GeH4 on the clean TiN(111) surface, Ti-terminated, coverage 1.08 per nm², reacted: split into GeH (on Ti) and 3 × H (on Ti), 3 Ge-H bonds opened / r2SCAN+rVV10 (remark: may include a change of the slab's magnetic state; the slab's magnetism is unchecked; the slab's magnetism is probably much exaggerated) / QTAIM net charge on the adsorbate's original atoms -3.20 e / change in work function on adsorption (ΔΦ) 0.05 eV / adsorbate spin magnetic moment from Hirshfeld partitioning (absolute value) 0.04 μ_B
InCl3 adsorbate on the clean (110) surface of molybdenum, coverage 0.89 per nm², reacted: split into In (on Mo) and 3 × Cl (on Mo), 3 In-Cl bonds opened / r2SCAN+rVV10 / QTAIM net charge on the adsorbate's original atoms -1.86 e / change in work function on adsorption (ΔΦ) -0.28 eV
clean NiAl(110) with adsorbed O2, coverage 1.08 per nm², reacted: split into 2 × O (on Al and Ni), 1 O-O bond opened / r2SCAN+rVV10 / QTAIM net charge on the adsorbate's original atoms -3.15 e / change in work function on adsorption (ΔΦ) 0.13 eV / adsorbate spin magnetic moment from Hirshfeld partitioning (absolute value) 0.00 μ_B
Zn(C2H5)2 on bare Pt(111), coverage 0.94 per nm², reacted: split into ZnC2H5 (on Pt) and C2H5 (on Pt), 1 Zn-C bond opened / r2SCAN+rVV10 / QTAIM net charge on the adsorbate's original atoms 0.49 e / change in work function on adsorption (ΔΦ) -0.70 eV
Cl2 adsorbate on the clean (111) surface of copper, coverage 1.14 per nm², reacted: split into 2 × Cl (on Cu), 1 Cl-Cl bond opened / r2SCAN+rVV10 / QTAIM net charge on the adsorbate's original atoms -1.08 e / change in work function on adsorption (ΔΦ) 0.15 eV
XeF2 adsorbed on the clean, buckled-dimer Ge(100)-p(2×2) surface, coverage 0.78 per nm², reacted: split into Xe (unbound) and 2 × F (on Ge), 2 Xe-F bonds opened / r2SCAN+rVV10 / QTAIM net charge on the adsorbate's original atoms -1.39 e / ΔE_vac on adsorption 0.27 eV
HBr adsorbed on hydroxylated wurtzite ZnO(10-10), with 3.0 terminal OH, 3.0 bridging OH and 3.0 H2O per nm², coverage 0.75 per nm², reacted: split into Br (unbound) and H (on O), 1 Br-H bond opened / r2SCAN+rVV10 / QTAIM net charge on the adsorbate's original atoms -0.12 e / ΔE_vac on adsorption 0.76 eV
N,N-dimethylsilylamine adsorbed on clean Ru(0001), coverage 0.99 per nm², reacted: split into SiC2H6N (on Ru) and 3 × H (on Ru), 3 Si-H bonds opened / r2SCAN+rVV10 / QTAIM net charge on the adsorbate's original atoms 0.05 e / change in work function on adsorption (ΔΦ) -0.96 eV